Calculated properties

According to a mean-field microkinetic model on r²SCAN+rVV10//rev-vdW-DF2 (worse than guessing on published processes), thermal ALD of Mo on Mo(110) from Mo(PhMe)2, then CH3CH2I, then H2 (doses: 10 Pa for 2 s then 100 Pa for 10 s then 100 Pa for 10 s, with 5 s purges) (remark: this model missed its lab check; the model has no sink for the precursor's carbon, so any that stays limits growth; no growth of Mo, with solid MoC favoured; that may be false, as this functional puts deposition too far uphill) has a net growth per cycle of molybdenum at a deposition temperature of 400 °C of 0.013 atoms/nm².

According to r²SCAN on HSE06 geometries, substitutional indium on the hafnium site in o-HfO2 (Pca2_1, #29) (+1 charge state, S = 1, near-C1 symmetry) (remark: a lower, rearranged state exists; the electron may be partly the host's own) has a combined contribution of all hafnium atoms to the net spin magnetisation of -0.07 electrons, a combined contribution of all indium atoms to the net spin magnetisation of 0.00 electrons and a combined contribution of all oxygen atoms to the net spin magnetisation of 2.08 electrons.

At the optB86b-vdW level, a bilayer of SnSSe (S-Sn-Se from the bottom) on GaSe sliding from AbbA BaC to AbbA CbA stacking (bottom-up stacking notation, uppercase anions, strained into a commensurate 1×1 cell) (remark: not checked against measurements) shows a unit cell length a of 3.762 Å, a change in electrostatic potential difference across the slab (vacuum above minus vacuum below) of -19.2 mV and a switchable 2D polarization (half the absolute change in out-of-plane dipole moment per unit area) of 0.085 pC/m.

According to HSE06, the Ti_Si defect near the polar-face SiO2/4H-SiC interface (1.3 Å into the amorphous SiO2 from interface 2, the C face, (000-1), of 4H-SiC against SiO2, at a site bonded to 1 C + 3 O) (remark: one site in one model; one charge is only metastable; this method missed its lab check) has a vertical charge transition level (charge -1 to 0) above the valence-band maximum of 4H-SiC of 2.66 eV, a structural relaxation energy after vertical charging, q = -1 to q = 0 of 0.84 eV and a mass-weighted structural difference between the equilibrium geometries in charge states 0 and -1 of 2.4 amu^½ Å.

At the LAK on r²SCAN geometries level, a metal with a share of the trapped electrons at an O vacancy holding one H (charge -1; with two electrons trapped on metals) in amorphous InGaZnO4 of low density (4.75 g/cm³) (remark: such values missed their lab check, which had only other elements; a learned potential made the glass; most sites may ionize in a larger cell; some sites aren't minima in HSE06; some sites include a lasting rearrangement of the glass; most sites are probably less stable than at charge +1) shows a mean absolute nuclear quadrupole coupling constant C_Q of indium-115 across the 3 sites with 5 bonded oxygen neighbours of 189 MHz.

At the ωB97M-V/SMD//B3LYP-D4 level, TS2 for Si–O bond cleavage in Si(OSiH3)F2-OSiH3 (SiO2 cluster model) by aqueous OH⁻ (1 further explicit water, etchant at 1 mol/L, associative path; at this point: Si-O breaks and H transfer) shows a WBI of the Si–O bond to the leaving group of 0.11, an IAO charge on the central Si atom of 2.03 e and an intrinsic atomic orbital (IAO) charge of the departing oxygen of -1.06 e.

According to LDA, rutile TiO2 with 2 Ti replaced by Y and 1 by W in a supercell of 16 formula units (most stable of the configurations considered, sp. gr. P1, a ≤ b (ideal rutile axes), single domain at 0 K, cell fixed at its stress-free shape and volume) (remark: the same calculation in r2SCAN+rVV10 missed its lab check; the rutile cell can't hold a distortion that may lower it; the cell is polar, so this may be a frozen ferroelectric's response; undoped rutile TiO2 comes out much too soft) has a dielectric constant along b between fields of ±1 MV/cm of 136, a b-axis induced polarization at E = 1 MV/cm (stiffer bias polarity) of 9.70 μC/cm2, a charged energy density for a b-axis field of 1 MV/cm with the dielectrically stiffer polarity of 4.71 J/cm³, a b-axis polarization induced by a 1 MV/cm field of the softer polarity of 14.14 μC/cm2 and an energy storage density at 1 MV/cm along b, in the softer direction of 7.71 J/cm³.

According to r²SCAN+rVV10//rev-vdW-DF2, PH on Co/Si-terminated CoSi2(110) (remark: the same calculation in rev-vdW-DF2 missed its lab check) has an energy of formation from PH3(g) and H2(g) of -1.07 eV.

At the r²SCAN with a full core hole level, an O atom (of a hydroxyl; neighbours In at 2.16 Å (which has 5 O), In at 2.36 Å (7 O), In at 2.47 Å (6 O); H at 0.979 Å; 0.98 Å from the defect) at interstitial H (charge +1; as a hydroxyl; nearest metals In at 2.7 Å, In at 2.7 Å, In at 2.8 Å, In at 2.9 Å and In at 3.0 Å) in amorphous InGaO_x (In/Ga = 3/1) (convolved with a 1 eV broadening function, energies calibrated on the observed peak of ZnO) (remark: such values missed their lab check; a learned potential made the glass; includes a lasting rearrangement of the glass) shows an O K-edge absorption onset at a cross section of 0.25 Mb of 533.34 eV, a center of gravity of the O K-edge absorption from 528 to 548 eV of 539.04 eV, an energy position of peak 1 of 3 in the O K-edge X-ray absorption near-edge structure of 535.3 eV, a photon energy of O K-edge absorption peak 2 of 3 of 537.8 eV and a position of the 3rd of 3 oxygen K-edge X-ray absorption peaks of 546.4 eV.

According to r²SCAN with semicore states, a Ga atom (bonded to 4 O at 1.81 to 1.90 Å) in amorphous InGaO_x (In/Ga = 1/5) (quenched structure 6, no defects) (remark: such values missed their lab check; a learned potential made the glass) has a C_Q (e²qQ/h) of ⁷¹Ga of -22.0 MHz.

At the r2SCAN level, an In atom (bonded to 6 O; 3.90 Å from the defect) at an O vacancy holding one H (charge +1; as H on metal; the missing O was bonded to 1 In and 2 Ga; nearest metals Ga at 1.8 Å, In at 2.3 Å, Zn at 2.8 Å, Zn at 2.8 Å and Zn at 3.1 Å) in non-crystalline In–Ga–Zn oxide with [In]:[Ga]:[Zn] = 1:2:1 (remark: not checked against measurements; a learned potential made the glass; without the cell's charged background, about 0.2 eV higher per unit of positive charge; with the core hole its sign may differ) shows an In 1s binding energy shift without final-state effects, relative to the In average in the defect-free film of 0.59 eV and an initial-state ΔBE(In 1s) vs. the same atom without the defect of -0.10 eV.

According to rev-vdW-DF2//r²SCAN+rVV10, the etch step *ZrBr + HBr(g) → *ZrBr-Br + H (on 1 O), where Br is shared with Zr (HBr splitting its H-Br bond; once the site has reacted with 1 HBr) on clean (001) face of ZrO2 in the monoclinic phase (periodic slab with a lateral area of 1.07 nm²) (remark: not checked against measurements; a lower path may exist; the saddle may be that of another motion; the surface is metastable, as it has a lower form) has an intrinsic activation barrier (referenced to the adsorbed reactants) of 0.20 eV, a saddle-point energy relative to the separated-reactant asymptote of -0.24 eV, an activation energy of the reverse reaction of 0.93 eV and an Ea,overall (largest value of later-state energy minus earlier-state energy) of 0.20 eV.

At the HSE06-D3(BJ)//r²SCAN+rVV10 level, the reaction Sn(NMe2)2* + F* + Ga(NMe2)3(g) → Sn(NMe2)3* + GaF(NMe2)2(g) at a top Sn atom (originally bonded to 6 F) on (001) SnF4 (lateral cell area of 1.65 nm²) (remark: not checked against measurements; a state may be metastable) shows a ligand uptake energy (negative = exothermic) of 0.27 eV.

According to RPBE on rescaled r²SCAN geometries, a substrate-free layer, 1.14 nm thick, parallel to the (001) plane of TaP (I4_1md, #109) (thickness: 8 atomic layers, termination: asymmetric (Ta on top), top-side adsorbate: ordered N at 9 atoms/nm², temperature: 300 K, transport axis: in-plane <100> with the lower conductance) (remark: not checked against measurements) has a G_ball/W (ΔEF = -0.2 eV) of 7.13 G₀/nm, a G_ball/W (ΔEF = -0.1 eV) of 6.54 G₀/nm, a G_ball/W (ΔEF = +0.1 eV) of 3.59 G₀/nm and a G_ball/W (ΔEF = +0.2 eV) of 2.86 G₀/nm.

According to HISS, interstitial oxygen close to the interface of o-Hf0.5Zr0.5O2(100) with amorphous SiO2 (depth of 4.8 Å in amorphous SiO2 from interface 1, 2 Si neighbor(s) in charge state 0, 2 Si neighbor(s) in charge state -2) (remark: one site in one model; the defect moves or rebonds away from this site; its depth differs with its charge; the same calculation in HSE06 missed its lab check) has a (0/-2) charge transition level above the VBM of orthorhombic Hf0.5Zr0.5O2 of 3.91 eV.

According to HISS, H interstitial in an amorphous In-Hf mixed oxide (In:Hf = 5:1 by moles of metal) (averaged across sites) (remark: a learned potential made the glass; not checked against measurements) has a minimum single-hop proton migration barrier to another O, q = +1 of 0.74 eV.

At the RPBE on r²SCAN+rVV10 geometries level, a slab of Pca2_1 Hf0.5Zr0.5O2(111) in contact on both sides with the (111) surface of short-circuited platinum electrodes (10 cation layers, ordered cation arrangement, fcc platinum pseudomorphic to the film, single ferroelectric domain, abrupt junctions, P relative to centrosymmetric cubic fluorite) (remark: not checked against measurements; an electrode reconstructed) shows an out-of-plane electric field E_film (negative if opposed to the polarization P) of -0.1 MV/cm.

At the r2SCAN level, the (10-10) surface of Ti2AlC (P63/mmc) (MAX-phase structure, 15.9 Å slab, relaxed in the 1×1 cell, a corrugated cut whose sides interlock by 0.88 Å, with Al outermost on both sides, for the C atom 1.28 Å below the outermost atom) (remark: r2SCAN probably overstates the clean faces' magnetism) shows a z − z_bulk (z along the outward surface normal) of 0.07 Å, a lateral atomic relaxation from the bulk-truncated position of 0.06 Å, a net Bader charge of -1.93 e and a minimum C-Ti distance of 2.063 Å.

At the rev-vdW-DF2//r²SCAN+rVV10 level, the etch step *TiF + *O + HF(g) + H2O(g) → *TiF-F + *O-H + H2O(g), where F is shared with Ti (HF splitting its H-F bond over TiF and O, with H2O as the proton's relay) on anatase TiO2(101) fluorinated to 5.2 terminal plus 5.2 bridging F per nm² (at a site with one Ti that starts bonded to O at 1.86, O at 1.93, O at 1.93, O at 1.96, O at 2.00 and F at 1.98 Å, 1.16 nm² cell) (remark: not checked against measurements; a barrierless path may exist; a higher saddle may lie on the way; the saddle covers only a later part of the step) shows an Ea from the start of the path of 0.66 eV, a saddle-point energy relative to the separated-reactant asymptote of -0.10 eV and an overall activation energy (maximum energy rise from any state to any later state, desorption included) of 1.36 eV.

According to r²SCAN ΔSCF, a defect pair of substitutional copper on the gallium site and a vacant arsenic site in zinc-blende GaAs (charge +1, atom: As with 1 Cu at 2.30 Å and 3 Ga at 2.41 to 2.44 Å, 2.3 Å from the defect) (remark: such values missed their lab check; one k-point can split like atoms by about 0.3 eV) has an As 3d core-level shift relative to the perfect crystal of -0.29 eV, an initial-state As 3d binding-energy shift with respect to the pristine crystal of -0.31 eV and a ΔEB(As 3d) due to final-state effects (vs. the pristine host) of 0.02 eV.

According to r2SCAN, SiC (P6_3mc, #186) (wurtzite-type, stretched along [0001] with transverse and shear stresses relaxed to zero) has a transverse strain along [2-1-10] at 1% tensile strain of -0.1 %, a transverse strain along [2-1-10] at 2.5% tensile strain of -0.2 %, a transverse strain along [2-1-10] at 5% tensile strain of -0.3 %, a transverse strain along [2-1-10] at 7.5% tensile strain of -0.3 %, a transverse strain along [2-1-10] at 10% tensile strain of -0.4 % and a transverse strain along [2-1-10] at 12.5% tensile strain of -0.4 %.

At the r²SCAN with semicore states level, an O atom (bonded to 3 In at 2.04 to 2.14 Å) in amorphous InGaO_x (In/Ga = 2/1) (quenched structure 6, no defects) (remark: such values missed their lab check; a learned potential made the glass) shows a ¹⁷O NMR quadrupolar coupling parameter C_Q of 5.93 MHz.

According to r²SCAN+rVV10, the band of the C-C stretch of CH3 bonded to C (mixed with the rock of CH3 bonded to C; the higher in wavenumber of 2 such; one mode per cell) at the reacting site after the step AlMe2(OiPr) → AlMe(OiPr)* + Me* on clean Ru(0001) (lateral cell size 1.0 nm²) (remark: not checked against measurements; the product may have lower forms) has an integrated IR absorption intensity per cell, polarised along the surface normal of 0.1 km/mol.

At the rev-vdW-DF2 level, a bilayer of BiTeCl (Te-Bi-Cl from the bottom) in AbC BcA stacking (sites lettered from the bottom, anions in capitals) (remark: not checked against measurements) shows an energy of the valence band top measured from the vacuum level above of -7.030 eV and a CB edge position vs. top vacuum level of -6.067 eV.

According to HSE06, a defect pair of substitutional lanthanum on the zirconium site and substitutional tungsten on the hafnium site in ordered Hf0.5Zr0.5O2 (Pc, #7) (polar orthorhombic phase, Hf and Zr in alternate (001) planes, charge -2, spin 3/2, about C1 symmetry, nucleus: Zr with 7 O at 2.05 to 2.25 Å, 3.38 Å from the atom with the most spin) has a Voronoi atomic spin population ρ of 0.008 electrons, a site-projected net spin of s character (PAW sphere) of 0.003 electrons and a d-orbital spin population in the atom's PAW sphere of 0.006 electrons.

At the ωB97X-D3(BJ) level, the product complex of the gas-phase ligand exchange InCl3 + SiH(CH3)3 → InHCl2 + SiCl(CH3)3 (singlet) shows an interatomic distance R(In-Cl) for the bond cleaved during the reaction of 2.67 Å, a Mayer bond order of the reaction's scissile In–Cl bond of 0.32, an interatomic distance R(Si-H) for the bond cleaved during the reaction of 4.26 Å, a Mayer bond order of the reaction's scissile Si–H bond of 0.00, an In–H distance (bond formed in the reaction) of 1.70 Å and an In-H Mayer bond order (bond formed by the reaction) of 0.94.

At the r2SCAN level, tin diffusion via vacancies in IrO2 (P4_2/mnm, #136) (substitutional on the Ir site, paired with an Ir vacancy, chemical potentials limited by the elemental phases or spontaneous vacancy formation, competing compounds neglected) (remark: this method missed its lab check; a structure wasn't relaxed in its final electronic state; diffusion in real samples may be far faster) shows a Q with thermal equilibrium vacancies (Ir-rich limit) of 8.80 eV and a Q with thermal equilibrium vacancies (O-rich limit) of 5.95 eV.

At the PBE0-D3(BJ)/SMD//B3LYP-D4 with 12 explicit outer waters level, the aqueous half-reaction [Ni(NH3)5(H2O)]³⁺ + e⁻ ⇌ [Ni(NH3)5(H2O)]²⁺ (remark: the method's mean absolute error on like measurements is 0.19 V) shows an E°_red (vs. SHE) of 1.63 V.

At the HSE06 ΔSCF on r²SCAN+rVV10 geometries level, a surface Cu atom (bonded to 2 O, and to Si of the adsorbate; 0.3 Å below the adsorbate-free surface's top heavy atom) beside reacted Si2H6 (split into SiH3 (on Cu and O) and SiH3 (on Cu)) on pristine Cu2O(111) (at a coverage of 0.81/nm²) (remark: its lab check passed, but had no case like this; another termination may be more stable; the surface is metastable, as it has a lower form; includes a rearrangement of the slab; other products may be lower; less sure for a transition metal in a compound) shows a Cu 2p3/2 relative binding energy (substrate line set to zero) of 0.37 eV.

At the PBEsol level, diffusion of interstitial vanadium in rutile SnO2 (P4_2/mnm, #136) (path: the lowest for long-range travel along one line, charge +3) (remark: the supercell may bias an open shell's anisotropy; not checked against measurements) shows a lowest principal value of the elastic dipole difference, saddle point minus orientation-averaged ground state (positive = expansive) of 4.8 eV, a middle principal value of the elastic dipole difference between the transition state and the orientational average of the ground state, positive for expansion of 4.8 eV and a largest principal value of the saddle-point elastic dipole tensor relative to the orientationally averaged ground-state dipole tensor (positive for lattice expansion) of 5.1 eV.

According to r2SCAN, an O atom (bonded to 1 Ga and 2 Zn; 3.34 Å from the defect) at an O vacancy (charge +2; the missing O was bonded to 1 Ga and 3 Zn; nearest metals Ga at 2.1 Å, Zn at 2.7 Å, Zn at 2.8 Å, Zn at 2.9 Å and Ga at 3.2 Å) in amorphous GaZnO_x (Ga/Zn = 1/1) (remark: such values missed their lab check; a learned potential made the glass; includes a lasting rearrangement of the glass) has a ¹⁷O NMR quadrupolar coupling parameter C_Q of 4.28 MHz and a quadrupolar asymmetry parameter ηQ of 0.62.

According to RPBE//rev-vdW-DF2, the ALD surface step H2* + Cl* → HCl* + H* on Ir(111) with 7.8 nm⁻² of preadsorbed Cl (simulation cell of 1.03 nm² in the surface plane) (remark: not checked against measurements; the search may have missed a lower arrangement of the layer) has a reaction energy with each species adsorbed separately of -0.69 eV.